DFT results

rev-vdW-DF2//r2SCAN+rVV10 run on I-covered Si(100) at 1.7 I atoms/nm², starting from the clean p(2×2) buckled-dimer surface, reaction I(g) → I(surface), 1.18 nm^2 surface supercell (remark: r2SCAN+rVV10 missed its lab check on metals) finished: average ΔE of reaction over the coverage range from zero to the present coverage = -2.98 eV
RPBE//r2SCAN+rVV10 run on Ge(111) with one H on every top Ge atom after H→Cl exchange of 7.2 per nm², reaction H(surface) + HCl(g) → Cl(surface) + H2(g), 1.25 nm^2 surface supercell (remark: r2SCAN+rVV10 missed its lab check on metals) finished: average ΔE of reaction over the coverage range from zero to the present coverage = -0.39 eV, mean ΔE_rxn from 4.8 nm⁻² up to this coverage = -0.26 eV